DFT results

## ordered SnSe0.5S1.5, v_Se (q = 0) in a sheet, 36-atom supercell, referenced to the pure elements
DFT-PBEsol results
remark: doubtful: it includes the strain energy of another functional's geometry
formation energy E_f: 1.89 eV

## rutile-type calcium dibromide(001) surface in P4_2/mnm, no. 136, 8.8 Å slab
DFT-HSE06 results
EA: 2.05 eV

## PtNiSi2 in Pmc21, (010) surface, 5.9 Å film
SevenNet-l3i5 (machine-learned potential) results
surface energy: 1.80 J/m^2

## ordered Ta0.5Nb0.5C(11-20) surface in P-6m2, no. 187, 9.2 Å slab
SCAN results
remark: doubtful: it includes the strain energy of another functional's geometry
surface energy: 2.36 J/m^2

## magnesium metagermanate (MgGeO3) in C2/m, no. 12
DFT-PBEsol results
closest atom–atom distance: 1.736 Å

## BaThBr6 in Pmma, no. 51, Sc_Th, substituted fraction x = 1/4
DFT-HSE06 results
calculated max. energy gap near EF: 3.085 eV
total magnetization of the cell: 1 μ_B
largest atomic spin magnetic moment: 0.120 μ_B

## ScNb2VB4 in Amm2, (010) surface, 6.6 Å film
DFT-r2SCAN results
surface energy: 3.30 J/m^2

## beta-trigermanium tetranitride(0001) surface in P6_3/m, no. 176, 7.8 Å slab
DFT-PBE results
calculated minimum vertical band gap: 0.709 eV